According to LAK on r2SCAN geometries, oxygen-doped InSb (F-43m) with a dopant concentration of 2.3×10²⁰ atoms/cm³ (1.56% of the antimony replaced) (neutral dopants in a periodic supercell, lattice constants fixed at the undoped r2SCAN+rVV10 values, without SOC) (remark: not checked against measurements; the conduction band edge is ill-defined) has a shift of the lowest split CBM level upon doping of -0.709 eV, an unfolded spectral weight of the lowest component of the split conduction band minimum of 33 %, a change in energy on doping of the second-lowest level arising from the conduction band edge splitting of 0.244 eV and a spectral weight carried by the second-lowest level arising from the conduction-band-edge splitting of 61 %.